Simulation summary

crystal	space group	functional	computed band gap [eV]
BaTe3	P-421m	HSE06 hybrid DFT	1.52
tetragonal Fe1 In2 S1 Se3	P41, tetragonal	HSE06+D3	1.39